[GGA-PBE] vanadium dioxide (I41/amd): density of states N(E) averaged over approximately E_F ± 0.2 eV = 0.654 states/eV per atom, spin polarization around the Fermi energy = 99.86 %, maximum site-projected spin moment = 0.883 μB
[r²SCAN] molybdenum tantalum nitride (Mo2Ta3N5) (R-3m), pressure: 20 GPa (remark: doubtful): density of states N(E) averaged over approximately E_F ± 0.2 eV = 0.455 states/eV per atom
[DFT-LDA] ZrSSe (R3m) (remark: doubtful): density of states N(E) averaged over approximately E_F ± 0.2 eV = 0.217 states/eV per atom
[LDA (VWN)] Co-Pd-Ni compound CoPd3Ni2 (C2/m), ε_[001] = -4.5%, uniaxial: density of states N(E) averaged over approximately E_F ± 0.2 eV = 1.268 states/eV per atom, spin polarization around the Fermi energy = -70.61 %, maximum site-projected spin moment = 1.908 μB
[r²SCAN] In2AlGaN2As2 (Fmm2): density of states N(E) averaged over approximately E_F ± 0.2 eV = 0.219 states/eV per atom
[GGA-PBE] Ag-Cu-Sn compound Ag5CuSn2 (Pmm2), -1% (100) biaxial strain: density of states N(E) averaged over approximately E_F ± 0.2 eV = 0.252 states/eV per atom, ΔE vs. the undeformed cell = 1.060 meV/atom, mean in-plane stress σ_∥ (positive = tensile) = -1.025 GPa
[revPBE] rhenium iridium copper nitride (ReIrCu2N6) (R-3), pressure: 4 GPa: density of states N(E) averaged over approximately E_F ± 0.2 eV = 0.635 states/eV per atom
[GGA-PBE] Ge2SiC (P3m1), pressure: 8 GPa (remark: doubtful): density of states N(E) averaged over approximately E_F ± 0.2 eV = 0.277 states/eV per atom